Simulation summary

* RuBaP(100) slab (space group P4/nmm), slab thickness = 4.0 Å: r²SCAN surface formation energy 1.05 J/m^2